compound; system; method; remark; quadrupole coupling C_Q of ²H [MHz]; field-gradient asymmetry η
low-density a-InGaZnO₄ model with ρ = 5.24 g·cm⁻³; "H atom (of a hydroxyl; nearest O at 0.993 and 1.75 Å; its O has Ga at 1.88 Å (which has 4 O), In at 2.15 Å (5 O)) at an O vacancy holding two H (charge +2; as one H on metal and a hydroxyl; the missing O was bonded to 2 In and 2 Zn; nearest metals Zn at 1.9 Å, Zn at 2.0 Å, In at 2.3 Å, In at 2.7 Å and Ga at 3.5 Å)"; r²SCAN; "such values missed their lab check, which had only other elements; a learned potential made the glass"; 0.211; 0.13